Computed values

With OFR2, we obtain for Ca₆CuPtAu in #149 (remark: doubtful: it includes the strain energy of another functional's geometry) a mixing enthalpy with respect to P-31m Ca₆Pt₂Au and P-31m Ca₆Cu₂Au of -2.962 meV/atom.